DFT results

Q: What does HSE06 give for Mn3Fe5O12 [P1]?
A: The maximum absolute site-projected moment within Fe spheres is 4.00 Bohr magnetons, the maximum absolute site-projected moment within Mn spheres is 3.35 Bohr magnetons and the maximum absolute site-projected moment within O spheres is 0.29 Bohr magnetons.

Task: estimate the HSE06 result for cobalt niobium telluride (CoNb₃Te₈) [P6̄m2].
Answer: maximum absolute site-projected moment within Co spheres 0.76 Bohr magnetons, maximum absolute site-projected moment within Nb spheres 0.70 Bohr magnetons and maximum absolute site-projected moment within Te spheres 0.14 Bohr magnetons